Simulation summary

We ran r2SCAN on Mg17In12 (space group #217) and found that its formation energy is -0.09 eV per atom.

When Rb3Hg2Br5Cl2 (space group #139) is calculated with r2SCAN+rVV10, the formation energy is -1.34 eV per atom.